* Pt3Ga (space group I4/mcm): PBEsol density of states within about 0.2 eV of the Fermi energy 0.517 states/eV per atom
* rhombohedral barium hexafluoroplumbate(IV) (space group R-3, no. 148), (11-20) surface, 7.4 Å slab: HSE06 CBM depth below vacuum 5.2 eV